| crystal | case | method | remark | result |
|---|---|---|---|---|
| carbon at the asymmetric (8 -9 1 5)/(4 -3 -1 -15) grain boundary with 86° misorientation in hexagonal close-packed ruthenium | lowest arrangement found, 1.93 solute atoms per nm² | LAK + Landauer transport | the same calculation in r2SCAN missed its lab check on pure metals' clean boundaries | specific resistance added to the clean boundary's 0.012 fΩ m²; specific resistance 0.834 fΩ m²; mean electron reflection probability (incident from the (8 -9 1 5) grain) 54.9 %; mean electron reflection probability (incident from the (4 -3 -1 -15) grain) 60.8 %; Landauer conductance per area 0.6934 ×10¹⁵ S/m² |
| S in fcc Cu (at the Σ3 (111)[1-10] coherent twin STGB) | substituting for Cu, 3.01 solute atoms per nm² | PBEsol + Landauer transport | the same calculation in r2SCAN missed its lab check on pure metals' clean boundaries; the solute hardly binds there; the solute's site lies off the boundary plane; may not be converged | specific resistance added to the clean boundary's 0.339 fΩ m²; specific resistance 0.365 fΩ m²; mean electron reflection probability 28.9 %; Landauer conductance per area 0.7916 ×10¹⁵ S/m² |
| Cl at the Σ13(431)[-111] symmetric tilt GB in bcc Mo | interstitial, 0.99 solute atoms per nm² | LAK + Landauer transport | the same calculation in r2SCAN missed its lab check on pure metals' clean boundaries; may not be converged | specific resistance added to the clean boundary's 0.075 fΩ m²; specific resistance 0.938 fΩ m²; mean electron reflection probability 51.7 %; Landauer conductance per area 0.5511 ×10¹⁵ S/m² |
| Σ3 (112)[1-10] symmetric tilt grain boundary of CsCl-structured NiAl with substitutional Mo on Ni sites | 2.49 solute atoms per nm² | r2SCAN + Landauer transport | this method missed its lab check on pure metals' clean boundaries; may not be converged | specific resistance added to the clean boundary's 0.441 fΩ m²; specific resistance 0.732 fΩ m²; mean electron reflection probability 43.4 %; Landauer conductance per area 0.5924 ×10¹⁵ S/m² |
| CsCl-type RuAl bicrystal with Ni-for-Ru substitution at its Σ5 (310)[001] symmetric tilt boundary | 1.18 solute atoms per nm² | PBEsol + Landauer transport | the same calculation in r2SCAN missed its lab check on pure metals' clean boundaries; the solute hardly binds there; the solute's site lies off the boundary plane; may not be converged | specific resistance added to the clean boundary's 0.19 fΩ m²; specific resistance 2.43 fΩ m²; mean electron reflection probability 76.1 %; Landauer conductance per area 0.3131 ×10¹⁵ S/m² |